Crystal; Case; Theory; Remark; Quadrupole coupling C_Q of ¹⁷O [MHz]
amorphous InGaZnO4 with a low mass density of 5.24 g cm⁻³; O atom (bonded to 3 In and 1 Zn at 2.02 to 2.64 Å), defect-free quenched configuration #3; r2SCAN with semicore states; "such values missed their lab check; a learned potential made the glass"; 2.67